Computed values

Formula, Symmetry, System, Method, Remark, Result, measured
CuAlCl4, P2/m, -, PET-OMat-S (machine-learned potential), doubtful: it includes the strain energy of another functional's geometry, formation energy -1.24 eV per atom, -
ordered Sc0.5Al0.5N, "Pna21, no. 33", -, PET-OMAD-S (machine-learned potential), doubtful: it relaxed to a cell whose proportions differ from the given one's by over 8%, volume 11.7 Å³ per atom, -
ordered AlP0.875As0.125, "Cm, no. 8", -, GFN1-xTB (tight binding), -, shear modulus (Hill average) 36.67 GPa; Young's modulus (Hill average) 93.51 GPa; Poisson's ratio (Hill average) 0.275; Vickers hardness (empirical estimate) 5.537 GPa; longitudinal speed of sound in a polycrystal 6.937 km/s; transverse speed of sound in a polycrystal 3.864 km/s, -
zinc metagermanate (ZnGeO3), "C2/c, no. 15", uniaxially strained by +1.2% along [001], PBE+D3(BJ), -, electron effective mass 0.29 electron masses, -
ordered MgSn0.5Ge0.5N2, "Pc, no. 7", -, mBJ, -, theoretical smallest direct gap 3.138 eV, -
beta-GaSe, P63/mmc, at 1 GPa, LDA, -, electron effective mass 0.32 electron masses, "GaSe (hexagonal, P63/mmc) at ambient pressure: electron mass = 1.6 m_e (along c)"
wurtzite CdSe, P63mc, -, PBE, -, lowest optical phonon at the zone centre (negative if imaginary) 29.89 cm⁻¹, -
Fe2PtPd, P4/mmm, spins alternating (110) planes, PBE, -, density of states within about 0.4 eV of the Fermi level 1.442 states/eV per atom; largest spin moment on one atom 2.830 μB; energy relative to the ferromagnetic start 270.5 meV per Fe atom, -
TaNbCo4, R-3m, +4.5% biaxial strain in the (0001) plane, LDA, -, magnetic moment 0.21 μB per atom, -
TiTaNbCo9, "P4mm, no. 99", under biaxial strain of -1% in the (001) plane, PBE, -, volume 11.7 Å³ per atom, -
ScInAlGaN4, Imma, +0.8% biaxial strain in the (010) plane, PBEsol, doubtful, hole mass (harmonic mean over directions) 0.572 m_e, -
magnesium arsenide (Mg3As2), "Pn-3m, no. 224", under biaxial strain of +1.6% in the (001) plane, PET-OMat-S+D3(BJ) (machine-learned potential), -, "energy relative to the unstrained cell 3.879 meV/atom; mean in-plane stress, positive in tension 1.647 GPa", -
Ga3P2Sb, P3m1, -, LDA, doubtful, shear modulus (Hill average) 42.72 GPa; Young's modulus (Hill average) 107.3 GPa; elastic constant C11 136.2 GPa; elastic constant C12 46.06 GPa; elastic constant C13 35.88 GPa; elastic constant C33 151.0 GPa, -
Ag3CuAl8, "C222, no. 21", under biaxial strain of -0.8% in the (001) plane, PBE, doubtful, density of states within about 0.4 eV of the Fermi level 0.316 states/eV per atom; energy relative to the unstrained cell 0.818 meV/atom, -
Mo3MnC3, Cmcm, -, PBE, -, formation energy 0.14 eV per atom, -
YInAl2N4, "Pmmm, no. 47", -, HSE06@PBE, -, theoretical band gap 2.07 eV, -
RbPdFeF5, Imma, -, PBE+U, -, lattice constant a 6.520 Å; lattice constant b 7.540 Å; lattice constant c 10.86 Å, -
Cr3WSb4, "P2/m, no. 10", -, PBEsol, -, formation energy 0.28 eV per atom, -
CsCl-type GdCd, -, using the GdMg cell parameters, PBEsol, -, mean distance to the nearest neighbour 3.273 Å; mean distance from the Cd site to its 8 nearest neighbours 3.273 Å, -
Pt5IrGe2Si, "Pm, no. 6", -, LDA, -, theoretical band gap 0.00 eV, -
Hf2TiNb2N5, "Immm, no. 71", under biaxial strain of +0.75% in the (010) plane, MACE-MPA-0 (machine-learned potential), -, "energy relative to the unstrained cell 1.845 meV/atom; mean in-plane stress, positive in tension 3.485 GPa", -
Ru2Co, "P-62m, no. 189", using the Ru2Pt cell parameters, PBEsol, -, "resistivity times mean free path, ρλ (mean over directions) 6.512 10⁻¹⁶ Ω m²; resistivity times mean free path, ρλ (in the basal plane) 7.359 10⁻¹⁶ Ω m²; resistivity times mean free path, ρλ (along c) 5.294 10⁻¹⁶ Ω m²", -
RuNiSi4, P4/mmm, -, r²SCAN, -, volume 13.9 Å³ per atom, -
A15 Mo3Ga, -, under biaxial strain of -2% in the (001) plane, PET-MAD-S 1.6 (machine-learned potential), -, "energy relative to the unstrained cell 16.32 meV/atom; mean in-plane stress, positive in tension -9.191 GPa", -